Formula, Space group, Case, Theory, Remark, Result
CdTe (F-43m) at a substitutional I doping level of 4.5×10²⁰ cm⁻³ (Te-site dopant fraction x = 3.12%), -, "neutral dopants in a periodic supercell, lattice constants fixed at the undoped r2SCAN+rVV10 values, without SOC", TASK on r2SCAN geometries, the same calculation in HSE06 missed its lab check; the sampled k-points may miss some valleys, Fermi level above the valence band edge 2.844 eV; rise of the absorption edge 0.971 eV; optical effective mass of the electrons 0.399 m_e; unscreened plasma energy 1.25 eV
"thermal-mode ALD of Mo5Si3, step 1 MoF5, step 2 SiH4, step 3 H2, on the Si-terminated Mo5Si3(110) growth surface", -, "doses: 10 Pa for 2 s then 100 Pa for 10 s then 100 Pa for 10 s, with 5 s purges", a mean-field microkinetic model on rev-vdW-DF2 (worse than guessing on published processes), "this model missed its lab check; growth from the precursor alone may be false; some by-products' volatility is assumed; saturation is unsure, as dense layers rebuild the surface; no growth of Mo5Si3; that may be false, as this functional puts deposition too far uphill; the outcome rests on a by-product's vapour pressure, which is very unsure", net Mo growth per cycle (100 °C) 0.00 atoms/nm²; net Si growth per cycle (100 °C) 0.00 atoms/nm²
"HF-dosed m-WO3(001), initially clean, at an uptake of 0.9 HF nm⁻²", -, surface unit cell of 1.08 nm², r2SCAN+rVV10, from a provisional projection, mean F-W ICOHP (added F bonded to 1 H and 1 W) -1.78 eV; mean F-W bond order ICOBI (added F bonded to 1 H and 1 W) 0.17; mean F-H ICOHP (added F bonded to 1 H and 1 W) -8.33 eV; mean F-H bond order ICOBI (added F bonded to 1 H and 1 W) 0.56
interfacial C in a coherent heterostructure of Cu(111) and two h-BN layers, -, "Γ = 1/0.66 atoms/nm², 1:1 interface supercell, twisted by 0°, BN lattice strained 0.7% and 0.7%", RPBE+D4, "the same calculation in r2SCAN missed its lab check; an idealized interface, with no sites tried inside the BN; includes a transfer of charge that parted faces wouldn't have", Rice-Wang change in the work of separation per solute atom (negative if embrittling) (solute on the BN fracture surface) 4.02 eV
α-cristobalite SiO2(101) with 4.9 single silanols per nm², -, "reaction O-AlCl2* + N2H4 → O-AlCl(NHNH2)* + HCl (co-reactant's ligand exchange; following O-H* + AlCl3 → O-AlCl2* + HCl; the grafted Al is bonded to one O and one OH of the surface), 1.63 nm² cell", RPBE//r2SCAN+rVV10, r2SCAN+rVV10 missed its lab check on barriers; the products lie above the transition state; the saddle covers only part of the step, "activation barrier (from the adsorbed state) 1.52 eV; transition-state energy (relative to the separated reactants) 0.64 eV; overall barrier (largest rise from any state to a later one, desorption included) 1.68 eV"
SF6 on free-standing single-layer h-BN, -, "non-dissociative adsorption, θ = 0.74 nm⁻²", RPBE-D3//r2SCAN+rVV10, not checked against measurements, adsorption energy (negative if bound) -0.17 eV
amorphous gallium zinc oxide with an atomic Ga:Zn ratio of 5:1, -, "O atom (bonded to 3 Ga; 2.60 Å from the defect) at an O vacancy (charge +2; the missing O was bonded to 3 Ga and 1 Zn; nearest metals Zn at 2.3 Å, Ga at 2.4 Å, Ga at 2.5 Å, Ga at 2.6 Å and Ga at 3.2 Å)", HSE06 on r2SCAN geometries, such values missed their lab check; a learned potential made the glass; includes a lasting rearrangement of the glass, quadrupole coupling C_Q of ¹⁷O 6.41 MHz
"zinc-blende ZnS(110), with one H2S for each top Zn, a third of them split into SH and H", -, "reaction S-H* + SiMe3(NMe2) → S-SiMe3* + HNMe2 (first ligand exchange), surface cell area 1.22 nm²", ωB97M-V//r2SCAN+rVV10, not checked against measurements; a more strongly bound state lies off this path; the reference surface relaxed to a lower form, adsorption energy before reaction (negative if bound) -0.56 eV
"layered hexagonal ZnO co-doped with 4.17 cat% Li and 4.17 cat% Al, held flat", -, "cell and ions relaxed to zero stress, single Zn44Li2Al2O48 SQS cell", DFT (PBEsol), not checked against measurements, energy relative to the wurtzite phase 107.6 meV per formula unit
non-crystalline In–Ga–Zn oxide with [In]:[Ga]:[Zn] = 5:1:6, -, "Zn atom (neighbours O at 1.90, 1.98 and 2.01 Å; nearest metal Zn at 2.72 Å; 1.9 Å from the defect) with the most spin in its sphere at an O vacancy with one H 4.0 Å away (charge 0; as H on metal; the missing O was bonded to 4 Zn; the metals nearest to the vacant site are Zn at 1.7 Å, Zn at 1.9 Å, Zn at 2.0 Å, In at 2.5 Å and Zn at 3.2 Å)", HSE06 on r2SCAN geometries, not checked against measurements; a learned potential made the glass; it may ionize in a larger cell; the isotropic part lacks core polarization; this form is never the stable one in HSE06, isotropic ⁶⁷Zn hyperfine coupling 261 MHz; principal ⁶⁷Zn hyperfine value (smallest in size) 250 MHz; principal ⁶⁷Zn hyperfine value (middle in size) 251 MHz; principal ⁶⁷Zn hyperfine value (largest in size) 281 MHz
SiO2 on Si0.75Ge0.25(110) coherently strained to Si, -, "Si dangling bond (backed by three Si, a centre of the Pb family) near the interface, 0.7 Å into the Si0.75Ge0.25 from interface 2, total charge 0, reaction: Si-H + HF → Si-F + H2", RPBE + transition-state theory with a kT/h prefactor, one path at one site in one model; an end point may not be fully relaxed; the products have a lower arrangement; not checked against measurements, log10 of the zero-point-corrected reverse rate per second (at 125 °C) -2.3; log10 of the zero-point-corrected reverse rate per second (at 400 °C) 4.2
Sb at the bcc Mo Σ13 (510)[001] symmetric tilt boundary, -, "optimal segregation site, A = 0.76 nm² per solute atom", DFT (r2SCAN), -, shortest Sb-Mo distance from the solute 2.97 Å; Bader charge of the Sb solute -0.46 e; Voronoi volume of the Sb solute 20.2 Å³
amorphous In-Ga-Zn oxide (In:Ga:Zn = 4:2:3), -, "Zn atom (neighbours O at 1.88, 2.12 and 2.12 Å; H at 1.57 Å; nearest metal In at 2.83 Å; 1.57 Å from the defect) at an O vacancy holding one H (charge 0; as H on metal; the missing O was bonded to 3 In and 1 Zn; nearest metals In at 1.9 Å, In at 2.4 Å, Zn at 2.5 Å, In at 2.6 Å and Zn at 3.6 Å)", HSE06 on r2SCAN geometries, a learned potential made the glass; it may ionize in a larger cell; this form is never the stable one in HSE06, net s spin on the atom (in its PAW sphere) 0.011 electrons; net p spin on the atom (in its PAW sphere) 0.008 electrons; net d spin on the atom (in its PAW sphere) 0.006 electrons
amorphous In-Zn oxide (In:Zn = 1:3), -, O atom (of those within 4 Å) whose 1s level changes most at interstitial H (charge -1), r2SCAN ΔSCF, "not checked against measurements; a learned potential made the glass; without the cell's charged background, about 0.2 eV higher per unit of positive charge; some sites may ionize in a larger cell; some sites aren't minima in HSE06; some sites include a lasting rearrangement of the glass; most sites probably have a lower form", "core-level O 1s binding-energy shift (relative to its element's mean in the defect-free film, mean over 28 sites) -0.38 eV; core-level O 1s binding-energy shift (relative to its element's mean in the defect-free film, lowest of 28 sites) -0.89 eV; core-level O 1s binding-energy shift (relative to its element's mean in the defect-free film, highest of 28 sites) 0.59 eV; core-level O 1s binding-energy shift (relative to its element's mean in the defect-free film, mean over the 7 sites where it's bonded to 2 In and 2 Zn) -0.41 eV; core-level O 1s binding-energy shift (relative to its element's mean in the defect-free film, mean over the 13 sites where it's bonded to 1 In and 3 Zn) -0.29 eV; core-level O 1s binding-energy shift (relative to its element's mean in the defect-free film, mean over the 5 sites where it's bonded to 4 Zn) -0.40 eV"
V_N–F complex near the Si3N4/polar GaN interface, -, "1.4 Å into amorphous Si3N4 from interface 2 (N face, (000-1), of GaN)", hybrid DFT (HSE06), one site in one model; not checked against measurements, "passivation reaction energy (negative if exothermic) exchanging atoms with F2 molecules (Fermi level at mid-gap of GaN) -3.79 eV; passivation reaction energy (negative if exothermic) from HF, releasing 1/2 H2 (Fermi level at mid-gap of GaN) -0.89 eV"
AlAs, F-43m, "recoiling As atom, bonded to 4 Al, 144-atom cell at 0 K, kicked along [-0.08 -1 -0.75], 33° from pointing at a bonded neighbour, on a line that passes 0.6 Å from the As atom 4.0 Å ahead, one trajectory after a recoil of 46.9 eV", r2SCAN molecular dynamics, -, kinetic energy of the struck atom (at 675.47 fs) 0.44 eV; kinetic energy of the struck atom (at 1011.42 fs) 0.32 eV; kinetic energy of the struck atom (at 1517.87 fs) 0.06 eV